First-principles data

Task: estimate the ωB97X-D3(BJ) result for gaseous NClBr⁻ (triplet, in loosely held pieces, anion of: bromochloronitrogen).
Answer: harmonic wavenumber of normal mode 1 of 4 in order of increasing frequency 92 cm^-1, harmonic wavenumber of normal mode 2 of 4 in order of increasing frequency 98 cm^-1, harmonic wavenumber of normal mode 3 of 4 in order of increasing frequency 100 cm^-1 and harmonic wavenumber of normal mode 4 of 4 in order of increasing frequency 890 cm^-1

Q: What does r²SCAN+rVV10 give for the band of the Ge-O stretch of OH bonded to Ge (one mode per cell) at the reacting site after the step O-H* + Hf(NMe2)4 → O-Hf(NMe2)3* + HNMe2 on Ge(100)-(2×1), with one OH and one H on each dimer, and every OH on the same side of the row (1.3 nm² cell) (remark: the product may have lower forms)?
A: The band position (harmonic approximation) is 682 cm^-1 and the harmonic frequency ω of the deuterated analog (D for H) is 674 cm^-1.

Q: What does HSE06 at r²SCAN's lattice give for P incorporated on the Ga sublattice (P_Ga) in ZB GaAs (charge +1, Td symmetry, local vibrational mode: the only one, 3-fold degenerate) (remark: the cell may be too small; may lie within the host's longitudinal optical band)?
A: The harmonic vibrational frequency (64-site supercell, single k-point) is 319 cm^-1.

Q: What does r²SCAN+rVV10 give for a loss peak (mostly the C-H stretch of CH bonded to two C and Hf) in the infrared difference spectrum (after less before, reacting groups only, field normal to the surface, 20 cm-1 line width) of the step O-Hf(C5H5)(NMe2)2* → O-HfH(C5H5)(NMe2)* + MeN=CH2 (earlier: HfCp(NMe2)3 binds at O-H and loses NMe2 as HNMe2) on α-cristobalite SiO2(101) slab bearing 4.9 single silanols (≡Si-OH) per square nanometer of surface (in-plane cell area of 1.6 nm²) (remark: such values missed their lab check in r2SCAN+rVV10; the product may have lower forms)?
A: The band position (harmonic approximation) is 3232 cm^-1.

Task: estimate the r²SCAN+rVV10 result for the band of the umbrella of CH3 bonded to Si (3 modes per cell) at the reacting site after the step Si-H* + SiMe3(NMe2) → Si-SiMe3* + HNMe2 on Si(111) with each topmost Si atom capped by a single H (in-plane cell area of 1.2 nm²) (remark: the product may have lower forms).
Answer: intensity-weighted band center in the harmonic approximation 1256 cm^-1 and harmonic frequency ω of the deuterated analog (D for H) 993 cm^-1

Task: estimate the ωB97X-D3(BJ) result for gaseous GaBr3⁺ (doublet, cation of: gallium tribromide).
Answer: harmonic wavenumber of normal mode 1 of 6 in order of increasing frequency 66 cm^-1, harmonic wavenumber of normal mode 2 of 6 in order of increasing frequency 90 cm^-1, harmonic wavenumber of normal mode 3 of 6 in order of increasing frequency 124 cm^-1, harmonic wavenumber of normal mode 4 of 6 in order of increasing frequency 228 cm^-1, harmonic wavenumber of normal mode 5 of 6 in order of increasing frequency 244 cm^-1 and harmonic wavenumber of normal mode 6 of 6 in order of increasing frequency 437 cm^-1

Q: What does r²SCAN+rVV10 give for the band of the O-H stretch of hydrogen-bonded OH bonded to two Al (the higher in wavenumber of 2 such; one mode per cell) at the reacting site after the step O-H* + MoCl5 → O-MoCl4* + HCl on OH-terminated α-Al2O3(0001) with 15.3 bridging OH nm⁻² (in-plane cell area of 1.4 nm²) (remark: such values missed their lab check in r2SCAN+rVV10; the product may have lower forms)?
A: The band position (harmonic approximation) is 3639 cm^-1 and the harmonic frequency ω of the deuterated analog (D for H) is 2651 cm^-1.

Task: estimate the ωB97X-D3(BJ) result for gaseous TiOBr (name: bromooxotitanium).
Answer: harmonic wavenumber of normal mode 1 of 3 in order of increasing frequency 93 cm^-1, harmonic wavenumber of normal mode 2 of 3 in order of increasing frequency 311 cm^-1 and harmonic wavenumber of normal mode 3 of 3 in order of increasing frequency 1081 cm^-1

Task: estimate the rev-vdW-DF2 result for the band of the rock of NH2 bonded to Si (the lower in wavenumber of 2 such; 2 modes per cell) at the reacting site after the step N-H* + MoCl5 → N-MoCl4* + HCl on β-Si3N4(0001) functionalized with NH2 at 6.0/nm² and NH at 6.0/nm² (in-plane cell area of 1.5 nm²) (remark: such values missed their lab check in r2SCAN+rVV10; the product may have lower forms; less sure, as it couples to atoms that were held).
Answer: intensity-weighted band center in the harmonic approximation 776 cm^-1

Q: What does PBEsol give for the band of the bend of PH bonded to Ga, In and P (the higher in wavenumber of 2 such; one mode per cell) at the reacting site before the step PH3(g) + H* → PH2* + H2(g) (at a surface P atom; with one H on each dimer) on H-covered In0.5Ga0.5P(001)-2×2 (in-plane cell area of 1.3 nm²)?
A: The band position (harmonic approximation) is 717 cm^-1.

Task: estimate the r2SCAN result for Hf on Y's site next to N on O's site in cubic Y2O3 in Ia-3 (charge +1, C1 symmetry, local vibrational mode: the only one, mainly a stretch of Hf-N) (remark: its lab check passed, but had no case like this; may lie within the host's longitudinal optical band).
Answer: harmonic wavenumber ν̃ 646 cm^-1 and localised-mode wavenumber in the harmonic approximation for ¹⁵N rather than ¹⁴N on the defect's N site 638 cm^-1

Q: What does PBEsol give for the band of the Ga-H stretch of GaH bonded to three N (one mode per cell) at the reacting site after the step H2(g) → H* + H* (at an adatom and the nearest rest atom (bare Ga and bare Ga)) on clean GaN(0001)-2×2 with Ga adatoms (in-plane cell area of 1.0 nm²) (remark: the product may have lower forms)?
A: The band position (harmonic approximation) is 1920 cm^-1.